LaTaSi3, (11-20) film, about 9 Å thick (on the ordered crystal's own axes), with Ga for the outermost Si | DFT-HSE06 | density of states within about 0.2 eV of the Fermi energy: 0.476 states/eV per atom
MgZr2N3 (space group Pnma, orthorhombic), (001) face, 9.5 Å film | DFT-PBEsol | density of states within about 0.2 eV of the Fermi energy: 0.263 states/eV per atom
Ni2SnAs (space group Pmmn, orthorhombic), (001) face, 13.0 Å film | DFT (LDA) | density of states within about 0.2 eV of the Fermi energy: 0.616 states/eV per atom
La2CoPtGe4 (space group Amm2), (010) surface, 10.7 Å film | HISS | density of states within about 0.2 eV of the Fermi energy: 0.407 states/eV per atom
HfAu2Al (space group P63/mmc, hexagonal), (10-10) face, 11.4 Å film | DFT-HSE06 (remark: doubtful) | density of states within about 0.2 eV of the Fermi energy: 0.343 states/eV per atom
FeCo4Al3 (space group P4/mmm, tetragonal) | PBEsol+SOC | density of states within about 0.2 eV of the Fermi energy: 0.457 states/eV per atom | largest on-site spin moment: 2.765 Bohr magnetons | maximum on-site orbital magnetic moment (absolute value): 0.049 Bohr magnetons
La3In2 (space group Immm, orthorhombic), (010) face, 3.7 Å film | DFT-PBEsol | density of states within about 0.2 eV of the Fermi energy: 2.098 states/eV per atom
MnPd2Ga, (100) film, about 8 Å thick ({110} on the underlying tetragonal axes), with In for the outermost Ga | DFT-HSE06 | density of states within about 0.2 eV of the Fermi energy: 0.311 states/eV per atom | largest on-site spin moment: 4.545 Bohr magnetons
CaPt4Ge2 (space group P42/mnm, tetragonal), (001) face, 9.8 Å film | r²SCAN+SOC (remark: doubtful) | density of states within about 0.2 eV of the Fermi energy: 0.410 states/eV per atom
V5Al3 (space group I4/mmm, tetragonal), (100) face, 3.7 Å film | DFT-PBEsol | density of states within about 0.2 eV of the Fermi energy: 1.206 states/eV per atom
Hf4RhPd (space group Cmmm), (100) surface, 6.9 Å film | DFT-PBEsol | density of states within about 0.2 eV of the Fermi energy: 1.088 states/eV per atom
RhIn2 (space group Fm-3m, cubic), (311) face, 11.4 Å film | DFT-PBEsol (remark: doubtful) | density of states within about 0.2 eV of the Fermi energy: 0.566 states/eV per atom
MgMo4Ir5 (space group P4/mmm, tetragonal) | r²SCAN+SOC | density of states within about 0.2 eV of the Fermi energy: 0.514 states/eV per atom
NbGeTe4 (space group Cmc21, orthorhombic), 2D sheet, 1 layer | HSE06+D3(BJ) | density of states within about 0.2 eV of the Fermi energy: 0.347 states/eV per atom
Hf4InC2As (space group P-6m2, hexagonal), (11-20) face, 6.7 Å film | DFT-PBEsol | density of states within about 0.2 eV of the Fermi energy: 0.558 states/eV per atom
RuNi2Al3 (space group P4/mmm, tetragonal), (101) face, 5.6 Å film | DFT-r2SCAN | density of states within about 0.2 eV of the Fermi energy: 0.627 states/eV per atom